Computed values

1. RbNaPtF6 in P312, Na_i[0], 27-atom cell, μi = μi(pure element): r²SCAN E_form -2.0 eV
2. HfTi3C2Se2 in P3m1, B_C (next to 3 Hf and 3 Ti), sublattice concentration 1/8: TM (remark: doubtful: it includes the strain energy of another functional's geometry) substitution energy E_sub 0.7 eV
3. Ta2NiPtSi2 in P-4m2: r²SCAN N(E) within ~0.4 eV of EF 0.829 states/eV per atom
4. YMoN3 in C2/c, substitutional vanadium impurity at the Mo site, sublattice concentration 1/8: HSE unit-cell edge length a 10.90 Å, lattice constant b 9.455 Å, c 6.198 Å, average distance from the dopant site to its 4 nearest neighbors 1.787 Å, ΔV_atom/V_atom -0.899 %
5. Sc8GeAs5 in I-4, Nb_Sc (site 2 of 2), sublattice concentration 1/16: GGA-PBEsol N(E) within ~0.4 eV of EF 0.773 states/eV per atom
6. Fe2Pt2PdNi in Cm, (010) surface, 3.8 Å film: HSE12 (remark: doubtful: it includes the strain energy of another functional's geometry) γ_surf 1.8 J/m^2
7. ordered Mg0.5Cd0.5I2 in P2/m, free-standing 2D crystal, 2 layers thick: HSE06+D3 calculated electronic band gap 3.2 eV
8. (110) Sc2NbZn surface in P4/mmm, film thickness 8.7 Å: GGA-PBEsol γ_surf 1.3 J/m^2
9. CuAgIn2Sb2S8 in Imm2: PET-OMat-S (machine-learned potential) vt (polycrystal) 2.070 km s⁻¹, θD^el 244.6 K
10. Pd8AgZn2 in C2/m, Ag_Pd[0] (site 1 of 4), 33-atom cell, μi = μi(pure element): WC (remark: doubtful: it includes the strain energy of another functional's geometry) E_form 0.1 eV
11. BeAg2SiSe4 in I-4, Co_Ag (site 1 of 2), sublattice concentration 1/10: r²SCAN substitution energy E_sub 1.1 eV
12. Be2AlGaSi2N6 in P1: HSE me* 0.38 m0